DFT results

According to ωB97X-D3(BJ), gaseous TePh2 (name: diphenyltellurium) has a Hirshfeld charge of the tellurium atom of 0.11 e and a Hirshfeld charge on each phenyl ligand of -0.05 e. At the ωB97X-D3(BJ) level, gaseous TeCl(OSiMe3) (name: chloro(trimethylsiloxo)tellurium) shows a Hirshfeld charge of the tellurium atom of 0.32 e, a Hirshfeld charge of the chlorine atom of -0.15 e and a trimethylsiloxo ligand Hirshfeld charge of -0.17 e.